DFT results

| crystal | case | functional | remark | result |
|---|---|---|---|---|
| amorphous InGaZnO4 of low density (5.24 g/cm³) | O atom (bonded to 1 In, 1 Ga and 1 Zn; to 1 In, 1 Ga and 2 Zn without the defect; 3.94 Å from the defect) at an O vacancy holding one H (charge -1; as H on metal; the missing O was bonded to 2 In and 1 Ga; nearest metals Ga at 1.8 Å, In at 2.2 Å, In at 2.5 Å, Ga at 3.2 Å and In at 3.5 Å) | DFT (r2SCAN) | such values missed their lab check; a learned potential made the glass; metals trap two of the electrons, and in HSE06 such forms are almost never as stable as charge +1; includes a lasting rearrangement of the glass | ¹⁷O NMR quadrupolar coupling parameter C_Q 3.90 MHz; asymmetry parameter of the nuclear quadrupole interaction 0.52 |
| amorphous mixed oxide of indium, gallium and zinc in the atomic proportions 2:1:3 | O atom (bonded to 2 In, 1 Ga and 1 Zn at 1.97 to 2.28 Å), pristine, quenched model 1 | LAK on r2SCAN geometries | such values missed their lab check; a learned potential made the glass | ¹⁷O NMR quadrupolar coupling parameter C_Q -2.51 MHz |
| a-InZnO (In:Zn = 1:3) | O atom (bonded to 1 In and 3 Zn; to 1 In and 4 Zn without the defect; 2.85 Å from the defect) at an O vacancy holding one H (charge -1; as H on metal; the missing O was bonded to 1 In and 3 Zn; nearest metals Zn at 1.9 Å, Zn at 2.0 Å, Zn at 2.1 Å, In at 2.1 Å and Zn at 3.0 Å) | LAK on r2SCAN geometries | such values missed their lab check; a learned potential made the glass; it may ionize in a larger cell; metals trap two of the electrons, and in HSE06 such forms are almost never as stable as charge +1 | ¹⁷O NMR quadrupolar coupling parameter C_Q 2.61 MHz |
| amorphous mixed oxide of indium, gallium and zinc in the atomic proportions 1:1:4 | O atom (bonded to 1 In and 3 Zn; 3.05 Å from the defect) at an O vacancy holding one H (charge -1; as H on metal; the missing O was bonded to 4 Zn; nearest metals Zn at 1.9 Å, Zn at 2.1 Å, Zn at 2.1 Å, Zn at 2.8 Å and Zn at 3.0 Å) | DFT (r2SCAN) | such values missed their lab check; a learned potential made the glass; it may ionize in a larger cell; metals trap two of the electrons, and in HSE06 such forms are almost never as stable as charge +1; the sign means little, as η is near 1 | ¹⁷O NMR quadrupolar coupling parameter C_Q -3.66 MHz; asymmetry parameter of the nuclear quadrupole interaction 0.93 |
| amorphous In-Ga-Zn oxide (In:Ga:Zn = 2:3:1) | O atom (neighbours Ga at 1.85 Å (which has 4 O), Ga at 1.86 Å (4 O), In at 2.13 Å (5 O); 3.92 Å from the defect) at an O vacancy (charge 0; the missing O was bonded to 1 In and 3 Ga; nearest metals In at 1.8 Å, Ga at 2.0 Å, Ga at 2.3 Å, Ga at 2.3 Å and Zn at 3.5 Å) | HSE06 on r2SCAN geometries | such values missed their lab check; a learned potential made the glass | ¹⁷O NMR quadrupolar coupling parameter C_Q 5.84 MHz; asymmetry parameter of the nuclear quadrupole interaction 0.40 |
| amorphous mixed oxide of indium, gallium and zinc in the atomic proportions 5:1:3 | O atom (bonded to 1 In, 2 Ga and 1 Zn; 2.84 Å from the defect) at an O vacancy holding one H (charge -1; as H on metal; the missing O was bonded to 1 Ga and 2 Zn; nearest metals Zn at 2.0 Å, Zn at 2.0 Å, Ga at 2.1 Å, In at 2.6 Å and Ga at 3.3 Å) | LAK on r2SCAN geometries | such values missed their lab check; a learned potential made the glass; metals trap two of the electrons, and in HSE06 such forms are almost never as stable as charge +1 | ¹⁷O NMR quadrupolar coupling parameter C_Q 3.14 MHz |
| amorphous mixed oxide of indium, gallium and zinc in the atomic proportions 1:1:2 | O atom (bonded to 1 Ga and 3 Zn; 2.73 Å from the defect) at interstitial H (charge -1; as H on metal; nearest metals Zn at 1.5 Å, In at 2.0 Å, In at 3.3 Å, Zn at 3.6 Å and In at 3.7 Å) | HSE06 on r2SCAN geometries | such values missed their lab check; a learned potential made the glass; usually not the lowest form at this charge; includes a lasting rearrangement of the glass | ¹⁷O NMR quadrupolar coupling parameter C_Q 3.50 MHz |
| a-InGaO (In:Ga = 3:1) | O atom (bonded to 4 In; 2.88 Å from the defect) at an O vacancy holding two H (charge +2; as one H on metal and a hydroxyl; the missing O was bonded to 1 In and 2 Ga; nearest metals In at 1.8 Å, Ga at 1.8 Å, Ga at 2.7 Å, Ga at 2.9 Å and Ga at 3.5 Å) | LAK on r2SCAN geometries | such values missed their lab check; a learned potential made the glass | ¹⁷O NMR quadrupolar coupling parameter C_Q 2.28 MHz |
| a-InZnO (In:Zn = 1:1) | O atom (bonded to 1 In and 3 Zn; 2.56 Å from the defect) at interstitial H (charge -1; as H on metal; nearest metals Zn at 1.8 Å, In at 1.9 Å, Zn at 2.0 Å, Zn at 3.0 Å and In at 3.1 Å) | LAK on r2SCAN geometries | such values missed their lab check; a learned potential made the glass; it may ionize in a larger cell; usually not the lowest form at this charge; the sign means little, as η is near 1 | ¹⁷O NMR quadrupolar coupling parameter C_Q -1.80 MHz |
| amorphous mixed oxide of indium, gallium and zinc in the atomic proportions 1:2:1 | O atom (bonded to 1 In, 2 Ga and 1 Zn; 3.19 Å from the defect) at an O vacancy holding one H (charge +1; as H on metal; the missing O was bonded to 1 Ga and 3 Zn; nearest metals Zn at 1.7 Å, Zn at 1.9 Å, Zn at 2.1 Å, Ga at 2.7 Å and In at 3.5 Å) | HSE06 on r2SCAN geometries | such values missed their lab check; a learned potential made the glass | ¹⁷O NMR quadrupolar coupling parameter C_Q 1.45 MHz |
| amorphous mixed oxide of indium, gallium and zinc in the atomic proportions 2:1:1 | O atom (bonded to 3 Ga and 1 Zn; to 2 Ga and 1 Zn without the defect; 2.80 Å from the defect) at interstitial H (charge -1; as a hydroxyl; nearest metals Ga at 2.4 Å, Ga at 2.7 Å, In at 2.7 Å, Ga at 2.8 Å and Ga at 3.1 Å) | HSE06 on r2SCAN geometries | such values missed their lab check; a learned potential made the glass; the structure isn't a minimum in HSE06; it may ionize in a larger cell; metals trap two of the electrons, and in HSE06 such forms are almost never as stable as charge +1 | ¹⁷O NMR quadrupolar coupling parameter C_Q 4.06 MHz |
| amorphous mixed oxide of indium, gallium and zinc in the atomic proportions 4:2:3 | O atom (bonded to 3 In at 2.09 to 2.12 Å), pristine, quenched model 1 | HSE06 on r2SCAN geometries | such values missed their lab check; a learned potential made the glass; the sign means little, as η is near 1 | ¹⁷O NMR quadrupolar coupling parameter C_Q -4.34 MHz |